Simulation summary

amorphous GaZnO_x (Ga/Zn = 1/2), Zn atom (with a share of the trapped electrons; neighbours O at 1.96 and 2.01 Å; nearest metal Zn at 2.45 Å; 1.54 Å from the defect) at an O vacancy holding one H (charge -1; as H on metal; the missing O was bonded to 1 Ga and 3 Zn; nearest metals Zn at 1.5 Å, Zn at 1.6 Å, Zn at 1.8 Å, Zn at 2.0 Å and Zn at 3.3 Å)
functional: DFT-r2SCAN
remark: such values missed their lab check; a learned potential made the glass; metals trap two of the electrons, and in HSE06 such forms are almost never as stable as charge +1
⁶⁷Zn quadrupole coupling C_Q (eQV_zz/h): 43.8 MHz
EFG asymmetry parameter η: 0.28

amorphous multicomponent oxide with In, Ga and Zn cations in a mole ratio of 1:1:4, Zn atom (bonded to 4 O; 3.90 Å from the defect) at an O vacancy holding two H (charge 0; as two H on metals; the missing O was bonded to 2 Ga and 1 Zn; nearest metals Zn at 1.9 Å, Ga at 1.9 Å, Ga at 2.1 Å, Ga at 3.0 Å and Ga at 3.1 Å)
functional: HSE06 on r²SCAN geometries
remark: such values missed their lab check; a learned potential made the glass; includes a lasting rearrangement of the glass; the sign means little, as η is near 1
⁶⁷Zn quadrupole coupling C_Q (eQV_zz/h): -10.0 MHz

amorphous InZnO_x (In/Zn = 1/3), Zn atom (neighbours O at 1.95, 1.95 and 2.00 Å; H at 1.58 Å; nearest metal Zn at 2.83 Å; 1.58 Å from the defect) at an O vacancy holding two H (charge 0; as two H on metals; the missing O was bonded to 1 In and 3 Zn; nearest metals Zn at 1.9 Å, Zn at 2.1 Å, Zn at 2.2 Å, In at 2.3 Å and Zn at 3.0 Å)
functional: DFT-r2SCAN
remark: such values missed their lab check; a learned potential made the glass; the sign means little, as η is near 1
⁶⁷Zn quadrupole coupling C_Q (eQV_zz/h): 18.5 MHz
EFG asymmetry parameter η: 0.94

a-InGaZnO$_{4}$ at a low density of 5.24 g/cm³, Zn atom (neighbours O at 1.92, 2.03 and 2.24 Å; H at 1.67 Å; nearest metal Zn at 2.88 Å; 1.67 Å from the defect) at an O vacancy holding one H (charge -1; as H on metal; the missing O was bonded to 2 In and 2 Zn; nearest metals In at 1.5 Å, In at 2.1 Å, Zn at 2.5 Å, Zn at 2.6 Å and Ga at 3.9 Å)
functional: HSE06 on r²SCAN geometries
remark: such values missed their lab check; a learned potential made the glass; metals trap two of the electrons, and in HSE06 such forms are almost never as stable as charge +1
⁶⁷Zn quadrupole coupling C_Q (eQV_zz/h): 24.7 MHz
EFG asymmetry parameter η: 0.38

amorphous InZnO_x (In/Zn = 1/1), Zn atom (bonded to 4 O; 2.66 Å from the defect) at interstitial H (charge -1; as H on metal; nearest metals Zn at 1.6 Å, In at 1.9 Å, Zn at 2.4 Å, Zn at 2.7 Å and In at 2.8 Å)
functional: HSE06 on r²SCAN geometries
remark: such values missed their lab check; a learned potential made the glass; usually not the lowest form at this charge; the sign means little, as η is near 1
⁶⁷Zn quadrupole coupling C_Q (eQV_zz/h): -16.2 MHz

amorphous multicomponent oxide with In, Ga and Zn cations in a mole ratio of 1:3:2, Zn atom (bonded to 5 O; 3.87 Å from the defect) at an O vacancy (charge +2; the missing O was bonded to 1 In, 1 Ga and 1 Zn; nearest metals Zn at 1.7 Å, Ga at 2.0 Å, In at 2.3 Å, Ga at 2.6 Å and Ga at 2.8 Å)
functional: DFT-r2SCAN
remark: such values missed their lab check; a learned potential made the glass
⁶⁷Zn quadrupole coupling C_Q (eQV_zz/h): -20.8 MHz
EFG asymmetry parameter η: 0.84

amorphous multicomponent oxide with In, Ga and Zn cations in a mole ratio of 1:1:2, Zn atom (bonded to 4 O at 1.92 to 2.07 Å), melt-quench model no. 5, without defects
functional: HSE06 on r²SCAN geometries
remark: such values missed their lab check; a learned potential made the glass
⁶⁷Zn quadrupole coupling C_Q (eQV_zz/h): -21.4 MHz

amorphous multicomponent oxide with In, Ga and Zn cations in a mole ratio of 2:1:1, Zn atom (neighbours O at 1.89, 1.93 and 2.08 Å; H at 1.72 Å; nearest metal In at 2.93 Å; 1.72 Å from the defect) at an O vacancy holding two H (charge +2; as one H on metal and a hydroxyl; the missing O was bonded to 3 In and 1 Zn; nearest metals Zn at 1.8 Å, In at 2.1 Å, In at 2.4 Å, In at 2.4 Å and Ga at 3.8 Å)
functional: HSE06 on r²SCAN geometries
remark: such values missed their lab check; a learned potential made the glass
⁶⁷Zn quadrupole coupling C_Q (eQV_zz/h): -28.7 MHz
EFG asymmetry parameter η: 0.57

amorphous In-Ga-Zn oxide (In:Ga:Zn = 1:3:6), Zn atom (bonded to 5 O; 3.73 Å from the defect) at an O vacancy holding two H (charge 0; as two H on metals; the missing O was bonded to 1 In, 1 Ga and 2 Zn; nearest metals Ga at 1.8 Å, Zn at 1.8 Å, Zn at 2.5 Å, In at 2.9 Å and Zn at 3.5 Å)
functional: LAK on r²SCAN geometries
remark: such values missed their lab check; a learned potential made the glass; includes a lasting rearrangement of the glass
⁶⁷Zn quadrupole coupling C_Q (eQV_zz/h): -11.4 MHz

amorphous InZnO_x (In/Zn = 1/5), Zn atom (bonded to 4 O; 3.19 Å from the defect) at an O vacancy (charge 0; the missing O was bonded to 3 In; nearest metals In at 1.8 Å, In at 1.9 Å, In at 2.3 Å, Zn at 3.1 Å and Zn at 3.2 Å)
functional: DFT-r2SCAN
remark: such values missed their lab check; a learned potential made the glass; the sign means little, as η is near 1
⁶⁷Zn quadrupole coupling C_Q (eQV_zz/h): -18.6 MHz
EFG asymmetry parameter η: 0.97

amorphous multicomponent oxide with In, Ga and Zn cations in a mole ratio of 3:1:2, Zn atom (bonded to 4 O at 1.98 to 2.01 Å), melt-quench model no. 2, without defects
functional: LAK on r²SCAN geometries
remark: such values missed their lab check; a learned potential made the glass
⁶⁷Zn quadrupole coupling C_Q (eQV_zz/h): -15.8 MHz

amorphous multicomponent oxide with In, Ga and Zn cations in a mole ratio of 5:1:6, Zn atom (bonded to 4 O at 1.93 to 2.04 Å), melt-quench model no. 4, without defects
functional: LAK on r²SCAN geometries
remark: such values missed their lab check; a learned potential made the glass
⁶⁷Zn quadrupole coupling C_Q (eQV_zz/h): -20.0 MHz

amorphous multicomponent oxide with In, Ga and Zn cations in a mole ratio of 4:2:3, Zn atom (bonded to 4 O at 1.86 to 2.13 Å), melt-quench model no. 3, without defects
functional: LAK on r²SCAN geometries
remark: such values missed their lab check; a learned potential made the glass
⁶⁷Zn quadrupole coupling C_Q (eQV_zz/h): 26.7 MHz

amorphous GaZnO_x (Ga/Zn = 2/1), Zn atom (neighbours O at 1.92, 1.98 and 2.08 Å; H at 1.75 Å; nearest metal Zn at 2.95 Å; 1.75 Å from the defect) at an O vacancy holding one H (charge -1; as H on metal; the missing O was bonded to 2 Ga and 2 Zn; nearest metals Ga at 1.1 Å, Ga at 1.7 Å, Zn at 2.5 Å, Ga at 3.2 Å and Zn at 3.4 Å)
functional: DFT-r2SCAN
remark: such values missed their lab check; a learned potential made the glass; metals trap two of the electrons, and in HSE06 such forms are almost never as stable as charge +1; includes a lasting rearrangement of the glass
⁶⁷Zn quadrupole coupling C_Q (eQV_zz/h): -20.7 MHz
EFG asymmetry parameter η: 0.81

amorphous multicomponent oxide with In, Ga and Zn cations in a mole ratio of 2:1:2, Zn atom (bonded to 4 O; 3.65 Å from the defect) at an O vacancy holding one H (charge +1; as H on metal; the missing O was bonded to 2 Ga and 1 Zn; nearest metals Ga at 1.8 Å, Zn at 2.1 Å, Ga at 2.3 Å, Zn at 2.9 Å and In at 3.2 Å)
functional: LAK on r²SCAN geometries
remark: such values missed their lab check; a learned potential made the glass; the sign means little, as η is near 1
⁶⁷Zn quadrupole coupling C_Q (eQV_zz/h): -14.0 MHz

amorphous In-Zn oxide (In:Zn = 1:2), Zn atom (bonded to 5 O at 1.99 to 2.21 Å), defect-free, quenched sample 2
functional: DFT-r2SCAN
remark: such values missed their lab check; a learned potential made the glass
⁶⁷Zn quadrupole coupling C_Q (eQV_zz/h): 11.8 MHz
EFG asymmetry parameter η: 0.76